DFT results

B3LYP-D4/C-PCM with no outer waters gives the aqueous [TeO2(H3SiO4)(OH)3]²⁻ ion (octahedral, singlet, ligand bound by 1 O, protonated at O ×3; ligand, in any protonation state: silicate) a Te-O(ligand) coordination bond length of 2.064 Å, a shortest bond length from Te to oxo of 1.889 Å, a d_max(Te=O) of 1.895 Å, a shortest Te–O(hydroxide) distance of 2.012 Å and a longest Te–OH bond length of 2.035 Å.